We ran HSE06 (relaxed in HSE06) on an O vacancy occupied by a single H atom in amorphous In-Ga-Zn-O (In:Ga:Zn = 2:1:3) (Fermi level at the conduction band minimum, against ½O2 and ½H2) (remark: a learned potential made the glass; not checked against measurements; some of its traps are shallow in r2SCAN, and may ionise in a larger cell) and found that its standard deviation over sites of the formation energy (charge -1) is 0.57 eV. We ran transition-state theory on rev-vdW-DF2//r2SCAN+rVV10 on isopropoxodimethylaluminium adsorbed on a full inhibitor layer of bis(dimethylamino)dimethylsilane (bound by SiMe2(NMe2)2 + H* → SiC4H12N* + C2H7N; 2.1 per nm²), less one molecule per cell, on OH-terminated amorphous SiO₂ (4.1 OH nm⁻²) (1.45 nm² cell, gas at 10 Pa) (remark: not checked against measurements; one patch of a glass that a learned potential made; the reference layer relaxed to a lower form; the slab has a lower form; with estimated vibrations) and found that its log10 of the equilibrium fractional coverage by the intact molecule, ignoring reactions (250 °C) is -1.9. We ran PBE0-D3(BJ)//ωB97X-D3(BJ) on the gas-phase dissociation AuS → Au + S (remark: not checked against measurements; includes a large, rough spin-orbit shift) and found that its bond dissociation energy at 0 K is 2.75 eV. When NF₃(ads) on clean Cu(111) (coverage 1.14 per nm², intact) is calculated with r2SCAN+rVV10 (remark: at best metastable, as a reacted form is lower in r2SCAN+rVV10), the deformation energy of the surface is 0.01 eV, the deformation energy of the adsorbate is 0.00 eV, the interaction energy of the deformed adsorbate and surface is -0.23 eV, the nonlocal dispersion term of the adsorption energy is -0.20 eV, the zero-point energy change on adsorption is 0.01 eV and the highest harmonic wavenumber of the adsorbate is 994 cm-1. We ran transition-state theory on ωB97M-V//r2SCAN+rVV10 on tricarbonyl(cycloheptatriene)molybdenum adsorbed on β-Si3N4(0001) with 6.0 OH and 6.0 NH per nm² (1.50 nm² cell, gas at 10 Pa) (remark: not checked against measurements; the slab has a lower form) and found that its log10 of the equilibrium fractional coverage by the intact molecule, ignoring reactions (250 °C) is -6.7. We ran HSE06 hybrid DFT on a pair made of F in an interstitial position and H in an interstitial position in baddeleyite (zirconia) (charge +1, spin 1/2, about C1 symmetry, nucleus: Zr with 7 O at 2.06 to 2.27 Å, 3.06 Å from the atom with the most spin) (remark: the isotropic part is numerically unsure by about 3 MHz; the isotropic part lacks core polarization) and found that its isotropic ⁹¹Zr hyperfine coupling a is 4.04 MHz. When a surface Y atom (bonded to 5 O, and to C of the adsorbate; 1.3 Å below the adsorbate-free surface's top heavy atom) beside the adsorbed product of the step OH* + aniline → NHPh* + H2O on hydroxylated bixbyite Y2O3(111), with 3.1 bridging OH per nm² (coverage 0.52 per nm²) is calculated with r2SCAN ΔSCF on r2SCAN+rVV10 geometries (remark: its lab check passed, but had no case like this; the product may have lower forms; less sure for a transition metal in a compound), the core-level Y 3d5/2 binding-energy shift (relative to the substrate's own line) is 0.17 eV, the initial-state part of the Y 3d5/2 shift (relative to the substrate's own line) is 0.19 eV and the final-state (screening) part of the Y 3d5/2 shift (relative to the substrate's own line) is -0.02 eV. We ran r2SCAN meta-GGA on an In atom (bonded to 6 O; 3.69 Å from the defect) at an O vacancy (charge +2; the missing O was bonded to 1 In, 1 Ga and 1 Zn; nearest metals Zn at 2.0 Å, Ga at 2.5 Å, In at 2.5 Å, Zn at 3.2 Å and Ga at 3.6 Å) in amorphous In-Ga-Zn-O (In:Ga:Zn = 4:2:3) (remark: such values missed their lab check, which had only other elements; a learned potential made the glass) and found that its quadrupole coupling C_Q of ¹¹⁵In is 222 MHz and its field-gradient asymmetry η is 0.62.